Computed values

With rev-vdW-DF2, we obtain for the band of the bend of SiH bonded to three Si (2 modes per cell) beside the reacting site before the step H2O(g) → OH* + H* (at the two atoms of one dimer (bare Si and bare Ge)) on otherwise H-terminated Si(001)-2×1 (2.4 nm² cell) a harmonic wavenumber (intensity-weighted mean) of 593 cm-1. With r²SCAN, we obtain for a Ga atom (bonded to 4 O; 3.55 Å from the defect) at an O vacancy holding two H (charge +2; as one H on metal and a hydroxyl; the missing O was bonded to 1 In and 2 Ga; nearest metals Ga at 1.8 Å, Ga at 1.9 Å, In at 2.3 Å, Ga at 3.1 Å and Ga at 3.3 Å) in amorphous In-Ga-O with In:Ga = 1:5 (remark: not checked against measurements; a learned potential made the glass; without the cell's charged background, about 0.2 eV higher per unit of positive charge; with the core hole its sign may differ) an initial-state Ga 1s binding-energy shift (relative to its element's mean in the defect-free film) of 0.43 eV and an initial-state Ga 1s binding-energy shift (relative to the same atom without the defect) of 0.23 eV. Calculations on selenium replacing oxygen in tetragonal rutile SnO₂ (neutral, Se relaxed off the site, 1e20 defects/cm³) with PBEsol (partly with r2SCAN force constants) + T-matrix and Boltzmann transport (remark: the same calculation in r2SCAN missed its lab check) yield a lattice thermal conductivity at 300 K (perpendicular to c) of 22.8 W/(m K) and a lattice thermal conductivity at 300 K (along c) of 32.9 W/(m K). Calculations on the elementary step SiCl₃(ads) → SiCl₂(ads) + Cl(ads) on SiCl-precovered (5.7 nm⁻²) δ-Ni₂Si(100) with Ni termination, indexed in the b < a < c setting (1.05 nm² cell) with rev-vdW-DF2 (remark: not checked against measurements; the layer rearranges into a higher form than its reference, and a lower one may exist) yield a reaction energy (each species adsorbed separately) of -0.45 eV. With rev-vdW-DF2 on r2SCAN+rVV10 geometries, we obtain for one Kr atom in hydrogenated amorphous silicon, with 10% H (modelled as H12Si108) (at one cell's bottleneck, in a ring of 8 Si atoms, centred 1.65 Å from the nearest atom of the undisturbed glass, closest contact Kr to H 2.54 Å) (remark: not checked against measurements; a learned potential made the glass; bonds of the glass change; a lower path may be missing) a barrier to permeation (highest point of the easiest path through the glass, relative to the free gas) of 5.47 eV and a barrier to diffusion (highest point of the easiest path through the glass, relative to the lowest site) of 5.28 eV. With r2SCAN molecular dynamics, we obtain for one impact of a neutral 25 eV Ar atom on initially bare TiN(100), after 5.6 exchanges per nm² of N for O (incident along the normal, aimed at a point 0.1 Å from the highest Ti atom, on a line that passes 0.10 Å from Ti 0.2 Å below the top and 1.94 Å from N at the top, slab at 0 K) (remark: one trajectory, not a mean) a kinetic energy of the atoms that stay (at the run's end, after 363 fs) of 4.97 eV, a gain in potential energy (at the run's end, after 363 fs) of 6.28 eV and an energy carried off by the damping that stands for the surrounding solid (at the run's end, after 363 fs) of 10.69 eV. With r2SCAN+rVV10//rev-vdW-DF2, we obtain for the reaction cyclo[CH2CH2CH2CH2CH2CH2CHCH]* → cyclo[CH2CH2CH2CHCH2CH2CHCH]* + H* on Pt(111) (remark: the same calculation in rev-vdW-DF2 missed its lab check) an activation barrier from the adsorbed reactant of 0.86 eV and an energy of the transition state relative to the gas-phase reactant of -1.31 eV. Calculations on an extra Mo atom in amorphous GeSe (mean over cells' lowest sites) with DD-PBE0 on r2SCAN geometries (remark: not checked against measurements; a learned potential made the glass; charge or spin leaves the guest in some cells) yield a transition level above valence band (+4/+3) of 0.00 eV. With r2SCAN+rVV10, we obtain for ZrO₂ in space group Pca2₁ (No. 29) ((011) film at +2% biaxial strain, lowest unconstrained path found for polarization reversal in 32 formula units) (remark: not checked against measurements) a switching barrier of 23.2 meV per formula unit. With r²SCAN, we obtain for the V_SiH complex close to the SiO₂-on-polar-4H-SiC interface (0.7 Å into the 4H-SiC from interface 1, the Si face, (0001), of 4H-SiC against SiO2) (remark: one site in one model; the defect moves or rebonds away from this site; includes a wider rearrangement of the stack; the passivant doesn't stay bonded at the defect; its depth differs with its charge; not checked against measurements) a binding energy (positive if bound) relative to interstitial H 7.0 Å into the 4H-SiC (Fermi level at the VBM of 4H-SiC) of 1.19 eV. With PBEsol, we obtain for an individual Pd atom on the (100) surface of Mo (remark: the same calculation in r2SCAN+rVV10 missed its lab check on barriers; probably depends on the cell's size) a barrier for exchange with a surface atom of 0.901 eV. Calculations on Hf on Y's site next to Hf on Y's site in cubic Y2O3 (Ia-3) (charge -1, spin 1/2, on the Y site with 6 O at a mean 2.28 Å and the Y site with 6 O at a mean 2.28 Å, about C1 symmetry, nucleus: Y with 6 O at 2.28 to 2.36 Å, 3.84 Å from the atom with the most spin) with HSE06 (remark: hardly checked against measurements for such a metal; the orbital term is left out, and may be large; the isotropic part lacks core polarization) yield an isotropic ⁸⁹Y hyperfine coupling a of -28.3 MHz and an axial ⁸⁹Y hyperfine coupling b (A∥ = a + 2b) of -1.64 MHz. With ωB97M-V//r2SCAN+rVV10, we obtain for the ligand transfer F* + Ga(CH3)3 → CH3* + GaF(CH3)2, which hands CH3 to a top Al atom (originally bonded to 4 F and 2 O) on glassy AlOF (1.39 nm² cell) (remark: not checked against measurements; one site of one small amorphous model; the starting site has a lower form) an adsorption energy before reaction (negative if bound) of -0.92 eV and a reaction energy (from the separated reactants to the adsorbed products, before desorption) of -0.21 eV. With r²SCAN, we obtain for an O atom (bonded to 3 Ga; 2.99 Å from the defect) at interstitial H (charge -1; as a hydroxyl; nearest metals Ga at 2.4 Å, Ga at 2.6 Å, Ga at 2.6 Å, Ga at 2.7 Å and Ga at 2.8 Å) in amorphous Ga2O3 (remark: such values missed their lab check; a learned potential made the glass; metals trap two of the electrons; includes a lasting rearrangement of the glass) a quadrupole coupling C_Q of ¹⁷O of 5.72 MHz and a field-gradient asymmetry η of 0.42. With ωB97M-V/SMD//B3LYP-D4, we obtain for the first intermediate for Sc-O bond breaking with aqueous HF₂⁻ as the etching species (Sc₂O₃ represented by the ScCl₂(H₂O)-OSc(OH)₂(H₂O) cluster) (3 further explicit waters, etchant at 1 mol/L, a path on which the metal first binds the new group; at this point: with the bond whole and a new group other than water on the metal) a Sc-O Wiberg bond order (bond to the leaving group) of 0.46, an intrinsic atomic orbital charge on the central Sc of 1.18 e, an intrinsic atomic orbital charge on the leaving O of -0.82 e and a Sc-F Wiberg bond order (new bond) of 0.65. Calculations on the nearest metal to an H on metal at interstitial H (charge -1) in amorphous Ga-Zn oxide (Ga:Zn = 1:1) with LAK ΔSCF on r2SCAN geometries (remark: not checked against measurements; a learned potential made the glass; without the cell's charged background, about 0.2 eV higher per unit of positive charge; some sites aren't minima in HSE06; some sites include a lasting rearrangement of the glass; most sites probably have a lower form) yield a core-level Zn 2p binding-energy shift (relative to its element's mean in the defect-free film, mean over 25 sites where that is Zn) of -0.07 eV, a core-level Zn 2p binding-energy shift (relative to its element's mean in the defect-free film, lowest of 25 sites where that is Zn) of -0.57 eV, a core-level Zn 2p binding-energy shift (relative to its element's mean in the defect-free film, highest of 25 sites where that is Zn) of 0.56 eV, a core-level Zn 2p binding-energy shift (relative to its element's mean in the defect-free film, mean over the 17 sites where it's bonded to 3 O and 1 H) of 0.03 eV and a core-level Zn 2p binding-energy shift (relative to its element's mean in the defect-free film, mean over the 8 sites where it's bonded to 4 O and 1 H) of -0.27 eV. With HSE06 on r2SCAN geometries, we obtain for an O atom (neighbours Ga at 1.91 Å (which has 4 O), Zn at 2.03 Å (4 O), Zn at 2.10 Å (4 O), Zn at 2.11 Å (4 O); 4.36 Å from the defect) at an O vacancy holding one H (charge 0; as H on metal; the missing O was bonded to 1 In and 2 Zn; nearest metals Zn at 1.6 Å, In at 2.1 Å, In at 2.5 Å, Ga at 3.0 Å and Zn at 3.0 Å) in amorphous oxide with a metal composition of In:Ga:Zn = 1:1:4 (remark: not checked against measurements; a learned potential made the glass; this form is never the stable one in HSE06) an isotropic ¹⁷O hyperfine coupling of -47.5 MHz, a principal ¹⁷O hyperfine value (smallest in size) of -39.8 MHz, a principal ¹⁷O hyperfine value (middle in size) of -39.9 MHz and a principal ¹⁷O hyperfine value (largest in size) of -62.7 MHz. Calculations on the etch step (*N)3SiF + Cl(g) → (*N)2SiClF + *N• (Cl• breaking the Si-N back bond, from the Si side) on a-Si₃N₄ (4.3 F nm⁻², 4.3 NH nm⁻²) (at a site with one Si that starts bonded to F at 1.58, N at 1.73, N at 1.77 and N at 1.80 Å, whose 1.80 Å bond breaks, 1.16 nm² cell) with transition-state theory on HSE06-D3(BJ)//r2SCAN+rVV10 (remark: this method missed its lab check on barriers; a barrierless path may exist; a lower path may exist; for an etchant aimed at that atom, though a free one may go elsewhere; its edge-sharing tetrahedra may be unusually reactive; one patch of a glass that a learned potential made; one site of one small amorphous model; semilocal DFT tends to lower or remove radicals' barriers; the surface is metastable, as it has a lower form; without the halogen atom's spin-orbit coupling) yield a log10 of the rate of crossing the barrier in s⁻¹ (from the gas at 1 Torr, per free site, 25 °C) of 0.7, a log10 of the rate of crossing the barrier in s⁻¹ (from the gas at 1 Torr, per free site, 250 °C) of 2.3 and a log10 of the rate of crossing the barrier in s⁻¹ (from the gas at 1 Torr, per free site, 600 °C) of 3.3. Calculations on gallium replacing aluminum paired with nitrogen replacing oxygen in corundum (Al₂O₃) (charge 0, spin 1/2, about C1 symmetry, nucleus: Al with 5 O at 1.84 to 2.02 Å and 1 N at 2.03 Å, 2.03 Å from the atom with the most spin) with HSE06 (remark: the isotropic part lacks core polarization) yield a principal ²⁷Al hyperfine value (smallest in size) of -0.76 MHz, a principal ²⁷Al hyperfine value (middle in size) of -0.83 MHz and a principal ²⁷Al hyperfine value (largest in size) of 10.0 MHz. With ωB97M-V//ωB97X-D3(BJ), we obtain for the gas-phase formation of Ti(CH₃O)₂F₂ and HF from Ti(CH₃O)F₃ and CH₃OH by protonolysis (remark: this method missed its lab check on transition metals' reaction enthalpies) a reaction enthalpy at 298 K of 32.2 kJ/mol, a Gibbs energy of reaction at 100 °C and 1 bar of 34.2 kJ/mol, a Gibbs energy of reaction at 200 °C and 1 bar of 35.5 kJ/mol, a Gibbs energy of reaction at 300 °C and 1 bar of 36.8 kJ/mol and a Gibbs energy of reaction at 400 °C and 1 bar of 38.2 kJ/mol. Calculations on the aqueous cleavage of the Si-O bond of Si(CH3)2(OH)-OSi(OH)3 (a cluster model of a low-k organosilicate) by H3PO4 with H3O⁺ (3 further explicit waters, etchant at 1 mol/L, its parts already together, associative path) with LC-ωPBE-D3(BJ)/SMD//B3LYP-D4 (remark: this method missed its lab check) yield a Gibbs energy of the reactant complex relative to the separated reactants (25 °C) of 19.8 kJ/mol, a Gibbs energy of the first transition state relative to the separated reactants (Si-O forms, 25 °C) of 59.3 kJ/mol, a Gibbs energy of the intermediate relative to the separated reactants (adduct, 25 °C) of 48.3 kJ/mol, a Gibbs energy of the second transition state relative to the separated reactants (Si-O breaks and 2 H transfers, 25 °C) of 94.3 kJ/mol and a Gibbs energy of the product complex relative to the separated reactants (25 °C) of 16.0 kJ/mol. With harmonic transition-state theory on RPBE//rev-vdW-DF2, we obtain for the reaction CH2NH* → CHNH* + H* on Al-terminated Ni2Al3(10-11) a log10 of the forward rate constant in s⁻¹ (200 °C) of 6.3, a log10 of the forward rate constant in s⁻¹ (300 °C) of 7.6, a log10 of the forward rate constant in s⁻¹ (400 °C) of 8.4, a log10 of the backward rate constant in s⁻¹ (300 °C, per site at unit coverages) of 7.3 and a log10 of the reaction probability per collision from the gas (300 °C) of 0.0. Calculations on an O vacancy with 2 N in place of 2 O beside it near the interface of amorphous SiO2 on β-Ga2O3(-201) (1.0 Å into the β-Ga2O3 from interface 1) with TASK (remark: one site in one model; shallow levels aren't counted; involves a charge at which two N have bonded as N2 or its anion; the defect moves or rebonds away from this site; includes a wider rearrangement of the stack) yield a stable charge with the Fermi level at the VBM of β-Ga2O3 of 4 e and a stable charge with the Fermi level at the CBM of β-Ga2O3 of 0.00 e. With DD-PBE0 on HSE06 geometries, we obtain for lithium replacing aluminum paired with sulfur replacing nitrogen in AlN (charge +2, spin 3/2, about C3v symmetry, nucleus: Al with 4 N at 1.85 to 1.94 Å and 1 Li at 2.58 Å, 1.94 Å from the atom with the most spin, mean of 3 alike) (remark: the ground state is unsure; the isotropic part lacks core polarization) an isotropic ²⁷Al hyperfine coupling a of -7.59 MHz and an axial ²⁷Al hyperfine coupling b (A∥ = a + 2b) of 0.87 MHz.